According to rev-vdW-DF2, AlSbSiSe (P3m1) has a min. optical phonon freq. at Γ (imag. as negative) of 56.78 cm⁻¹.